We ran r2SCAN+rVV10 on the reaction B-O + H2 → B-H + H-O of one molecule with one B-O bond in BSG (Si30B8O72, B:Si = 4:15) (in the reaction product of one representative 1.36 Å bond between the attacked B, bound to 3 O, and the leaving O, bridging 1 B and 1 Si at 125°) (remark: the glass is a bond-switching model; the attacked bond doesn't fully break) and found that its B(attacked)–O(leaving) distance is 1.65 angstrom, its distance from the molecule-derived attacking H to the attacked B site is 1.21 angstrom, its H(attacking)–H(transferred) distance is 2.66 angstrom and its O···H distance (leaving atom to transferred atom) is 0.98 angstrom.